(010)-oriented YScN$_2$ surface (space group C2/m, #12), 6.6-Å-thick slab by PBEsol -> ionization energy 3.06 eV
(110)-oriented zinc-blende aluminum monophosphide surface (space group F-43m, #216), 9.7-Å-thick slab by r2SCAN (remark: doubtful: it includes the strain energy of another functional's geometry) -> surface energy 1.05 J/m2